Calculated properties

Crystal; Symmetry; System; Theory; Result
LaBiMn2O6; R3; -; hybrid DFT (HSE06); calculated least direct gap 0.63 eV
monoclinic BiBO₃; Cc; -; DFT (r2SCAN); "density 6.92 g/cm³; energy above competing phases 4 meV/atom; cohesive energy 5.38 eV/atom"
orthorhombic Li₂HPO₄; Pnma; -; a symmetry test for piezoelectricity; "size of the longitudinal piezoelectric coefficient d along c 0.0 pC/N; largest coupling of a longitudinal thickness vibration 0.0 %; largest longitudinal piezoelectric strain coefficient 0.0 pC/N; largest longitudinal piezoelectric stress coefficient 0.00 C/m²; largest transverse coefficient e31,f of a clamped film 0.00 C/m²; largest longitudinal piezoelectric voltage coefficient 0 mV m/N"
orthorhombic CsCuO₂; Cmcm; -; AMSET (r2SCAN's bands fitted to HSE06's, with spin-orbit coupling); share of polar phonons in the pure crystal's scattering of holes at 300 K 98 %
orthorhombic SrGe₂B₂O₈; Pnma; -; DD-r2SCANH with spin-orbit coupling; excess of the least direct gap over the band gap by DD-r2SCANH 0.00 eV
Rb2SnGeO3; R3m; -; hybrid DFT (HSE06); calculated band gap 1.9 eV
tetragonal BaPt₂Al₂; I4/mmm; wavelength: 633, thickness: 10; DFT (PBEsol); "yellowness b* 19; chroma C* 19; share of sunlight that a flat surface absorbs 33 %; transmittance of daylight through a film 10 nm thick 38 %; width of the hyperbolic range of photon energy 0.00 eV; contrast of the reflectance between polarisations at 633 nm 13 points"
tetragonal Li₅Al₃Si₂P₂; P4₂/nmc; -; DFT (r2SCAN); mean electron mass 0.36 electron masses
orthorhombic CuHS; Pca2₁; -; r2SCAN+D4; energy of formation -0.1 eV per atom
ThGe2O6; R32; -; r2SCAN, of the electrons alone, at long wavelengths; "refractive index 2.120; birefringence 0.020"
trigonal AlTaO₄; P3₁21; -; r2SCAN+rVV10; "lowest optical vibration at Γ 21 cm⁻¹; highest vibration at Γ, with the longitudinal shift 1029 cm⁻¹"
orthorhombic BeGeN₂; Pna2₁; -; DFT (r2SCAN); "density-of-states mass of the electrons 0.36 mₑ; electron mass in the lightest direction 0.33 mₑ; electron mass in the heaviest direction 0.42 mₑ; electrons' distance to the next band at their edge 1.47 eV; density-of-states mass of the holes 1.53 mₑ; hole mass in the lightest direction 0.80 mₑ"